DFT (r2SCAN) run on MnRuIrSn (P42/mmc, No. 131) finished: mass per unit volume = 12.74 g/cc, E_coh per atom = 5.25 eV/atom, density of states at the Fermi level = 0.55 per eV per atom
DFT (r2SCAN) run on Cs18O5Te3 (P21/m, No. 11) finished: mass per unit volume = 3.48 g/cc, decomposition energy (negative if stable) = 20 meV atom⁻¹, E_coh per atom = 2.37 eV/atom, density of states at the Fermi level = 0.17 per eV per atom
DFT (r2SCAN) run on La8Bi7O28(AsO4) (P2, No. 3) finished: mass per unit volume = 7.41 g/cc, decomposition energy (negative if stable) = 33 meV atom⁻¹, E_coh per atom = 5.14 eV/atom
r²SCAN+rVV10 run on CsHf4Ti2Si10Te2 (Pmm2, No. 25) finished: mass per unit volume = 7.02 g/cc, E_coh per atom = 5.44 eV/atom, density of states at the Fermi level = 0.26 per eV per atom